Q: What does PBEsol give for MgPb2S2Se in #139 (remark: doubtful)?
A: The ε(0) is 74.

Task: estimate the r2SCAN result for AgCl4K3 in #65.
Answer: ε(0) 9

Q: What does PBEsol give for FH2MgRb in #123?
A: The ε(0) is 8.

Task: estimate the PBEsol result for CaF4Hg in #123 (1:1 superlattice).
Answer: ε(0) 9

In the lab, unstrained CaO3Si (wollastonite, P-1) shows a static permittivity of 6.2.
Task: estimate the r2SCAN+D3(BJ) result for cubic CaO3Si perovskite in #221 ((110)-plane biaxial strain: +4.5%).
Answer: ε(0) 42

Q: What does r2SCAN+D3(BJ) give for Ga2MgN4Si in #121?
A: The ε(0) is 9.

Q: What does r2SCAN give for N2SeTh2 in #164 (uniaxial strain ∥ [1-100]: -1%)?
A: The ε(0) is 21.

Q: What does r2SCAN give for OSb2Sr4 in #107 (uniaxial strain ∥ [001]: +1%)?
A: The ε(0) is 20.